Calculated properties

CdAg2SiTe3S in Cm, monoclinic; r²SCAN+rVV10 and r²SCAN; elastic tensor component C46 -0.6 GPa
Ga3PtBa4 in Pmm2, orthorhombic; PBEsol + SOC; median phonon energy weighted by contribution to the resistivity at 77 K 6.4 meV